DFT results

transition state for MoF$_6$ + cyclo[NHSiH$_2$NHSiH$_2$] → Mo(NHSiH$_2$NHSiH$_2$F)F$_5$ in the gas phase, singlet path; second reactant: a molecular model of a silazane ring of two Si; surface modeled: silicon nitride
functional: ωB97X-D3(BJ)
distance between the Mo and F atoms of the bond being broken: 2.04 Å
Mo-F Mayer bond order (breaking bond): 0.58
distance between the Si and N atoms of the bond being broken: 1.89 Å
Si-N Mayer bond order (breaking bond): 0.73
Mo-N distance (forming bond): 2.13 Å
Mayer bond order of the forming Mo-N bond: 0.73

gas-phase reaction MoOF4 + HOSiH2OSiH2OH → MoO(OSiH2OSiH2OH)F3 + HF, second reactant: a molecular model of a pair of neighbouring silanols; surface modeled: silica
functional: ωB97X-D3(BJ)
bond length r(Mo–F) (reactant 1, reacting bond): 1.84 Å
Mayer bond order in reactant 1 of the Mo–F bond involved in the reaction: 0.90
q(Mo) (Hirshfeld, reactant 1): 1.13 e
length of the reacting H–O bond in the second reactant: 0.97 Å
second-reactant Mayer bond order for the H–O bond that undergoes reaction: 0.93

pre-reaction complex of the gas-phase protolysis MoO$_2$F$_2$ + HCOOH → MoO$_2$(HCOO)F + HF, calculated as a singlet
functional: ωB97X-D3(BJ)
Mo-F bond length (bond that breaks during the reaction): 1.86 Å
Mayer bond order of the Mo–F bond broken in the reaction: 0.82
H-O bond length (bond that breaks during the reaction): 1.00 Å
Mayer bond order of the H–O bond broken in the reaction: 0.89
separation of the molybdenum and oxygen atoms between which the reaction forms a bond: 2.26 Å
Mayer bond order of the Mo–O bond formed in the reaction: 0.33

MoF$_5$ + Zn(C$_2$H$_5$)$_2$ → Mo(C$_2$H$_5$)F$_4$ + Zn(C$_2$H$_5$)F (gas-phase ligand exchange)
functional: ωB97X-D3(BJ)
bond length r(Mo–F) (reactant 1, reacting bond): 1.81 Å
Mayer bond order in reactant 1 of the Mo–F bond involved in the reaction: 0.96
q(Mo) (Hirshfeld, reactant 1): 1.08 e
length of the reacting Zn–C bond in the second reactant: 1.96 Å
second-reactant Mayer bond order for the Zn–C bond that undergoes reaction: 0.97
charge on the zinc centre in the second reactant by Hirshfeld partitioning: 0.48 e

gaseous MoFCl2⁻, quintet, anion of: dichlorofluoromolybdenum
functional: ωB97X-D3(BJ)
Mo–F interatomic distance: 1.950 Å
distance from the molybdenum centre to a ligand chlorine atom: 2.413 Å
Cl–Mo–Cl interatomic angle: 146 degrees
smallest Cl–Mo–F valence angle: 95 degrees
max. bond angle Cl-Mo-F: 119 degrees

the gas-phase silylation MoO2F2 + SiHCl3 → MoO2(SiCl3)F + HF
functional: ωB97X-D3(BJ)
bond length r(Mo–F) (reactant 1, reacting bond): 1.84 Å
Mayer bond order in reactant 1 of the Mo–F bond involved in the reaction: 0.82
q(Mo) (Hirshfeld, reactant 1): 1.10 e
length of the reacting H–Si bond in the second reactant: 1.47 Å
second-reactant Mayer bond order for the H–Si bond that undergoes reaction: 0.94

gaseous MoFCl, name: chlorofluoromolybdenum
functional: ωB97X-D3(BJ)
Mo–F interatomic distance: 1.877 Å
Mo–Cl interatomic distance: 2.269 Å
angle between the Mo–Cl and Mo–F bonds: 132 degrees

gas-phase reaction MoOF4 + cyclo[OSiH2OSiH2] → MoO(OSiH2OSiH2F)F3, second reactant: a molecular model of a siloxane ring of two Si; surface modeled: silica
functional: ωB97X-D3(BJ)
bond length r(Mo–F) (reactant 1, reacting bond): 1.84 Å
Mayer bond order in reactant 1 of the Mo–F bond involved in the reaction: 0.90
q(Mo) (Hirshfeld, reactant 1): 1.13 e
length of the reacting Si–O bond in the second reactant: 1.68 Å
second-reactant Mayer bond order for the Si–O bond that undergoes reaction: 1.06
Hirshfeld stockholder charge on the Si atom where the second reactant reacts: 0.5 e

gas-phase reaction MoOF4 + cyclo[NHSiH2NHSiH2] → MoO(cyclo[NSiH2NHSiH2])F3 + HF, second reactant: a molecular model of a silazane ring of two Si; surface modeled: silicon nitride
functional: ωB97X-D3(BJ)
bond length r(Mo–F) (reactant 1, reacting bond): 1.84 Å
Mayer bond order in reactant 1 of the Mo–F bond involved in the reaction: 0.90
q(Mo) (Hirshfeld, reactant 1): 1.13 e

insertion MoOF$_4$(g) + SiF$_2$(g) → MoO(SiF$_3$)F$_3$(g)
functional: ωB97X-D3(BJ)
bond length r(Mo–F) (reactant 1, reacting bond): 1.84 Å
Mayer bond order in reactant 1 of the Mo–F bond involved in the reaction: 0.90
q(Mo) (Hirshfeld, reactant 1): 1.13 e

the reactant complex of the gas-phase abstraction MoOF4 + CH3 → MoOF3 + CH3F, doublet
functional: ωB97X-D3(BJ)
Mo-F bond length (bond that breaks during the reaction): 1.84 Å
Mayer bond order of the Mo–F bond broken in the reaction: 0.90
separation of the carbon and fluorine atoms between which the reaction forms a bond: 3.00 Å
Mayer bond order of the C–F bond formed in the reaction: 0.00

transition state for MoOF$_4$ + cyclo[NHSiH$_2$NHSiH$_2$] → MoO(NHSiH$_2$NHSiH$_2$F)F$_3$ in the gas phase, singlet path; second reactant: a molecular model of a silazane ring of two Si; surface modeled: silicon nitride
functional: ωB97X-D3(BJ)
distance between the Mo and F atoms of the bond being broken: 2.02 Å
Mo-F Mayer bond order (breaking bond): 0.59
distance between the Si and N atoms of the bond being broken: 1.84 Å
Si-N Mayer bond order (breaking bond): 0.81
Mo-N distance (forming bond): 2.17 Å
Mayer bond order of the forming Mo-N bond: 0.59

gaseous MoF2Cl⁺, triplet, cation of: chlorodifluoromolybdenum
functional: ωB97X-D3(BJ)
distance from the molybdenum centre to a ligand fluorine atom: 1.770 Å
Mo–Cl interatomic distance: 2.161 Å
angle between the Mo–Cl and Mo–F bonds: 112 degrees
F–Mo–F interatomic angle: 137 degrees

gaseous MoOF2
functional: PBE0-D3(BJ)
distance from the Mo center to the coordinated F atom: 1.873 Å
distance from the Mo center to the coordinated O atom: 1.648 Å
intrinsic atomic orbital charge of the central Mo atom: 1.56 e
Bader atomic charge at the Mo centre: 2.15 e

post-reaction complex of the ligand exchange MoF$_5$ + SiH$_2$Cl$_2$ → MoClF$_4$ + SiH$_2$ClF in the gas phase, doublet state
functional: ωB97X-D3(BJ)
Mo-F bond length (bond that breaks during the reaction): 2.30 Å
Mayer bond order of the Mo–F bond broken in the reaction: 0.18
Si-Cl bond length (bond that breaks during the reaction): 3.28 Å
Mayer bond order of the Si–Cl bond broken in the reaction: 0.06
separation of the molybdenum and chlorine atoms between which the reaction forms a bond: 2.32 Å
Mayer bond order of the Mo–Cl bond formed in the reaction: 1.03

the gas-phase reaction MoOF4 + Si(OCH3)(OSiH3)3 → MoO(OSi(OSiH3)3)F3 + CH3F, second reactant: a molecular model of a methoxy group; surface modeled: silica
functional: ωB97X-D3(BJ)
bond length r(Mo–F) (reactant 1, reacting bond): 1.84 Å
Mayer bond order in reactant 1 of the Mo–F bond involved in the reaction: 0.90
q(Mo) (Hirshfeld, reactant 1): 1.13 e
length of the reacting C–O bond in the second reactant: 1.42 Å
second-reactant Mayer bond order for the C–O bond that undergoes reaction: 0.87
charge on the carbon centre in the second reactant by Hirshfeld partitioning: -0.02 e